Simulation summary

According to RPBE, diffusion of aluminum atoms along the Σ9 coincidence-site-lattice symmetric tilt boundary (114)[1-10] in fcc copper (remark: the same calculation in r2SCAN missed its lab check; may depend on the cell's width) has an activation energy for migration of the Al interstitial or interstitialcy along [22-1] of 0.54 eV.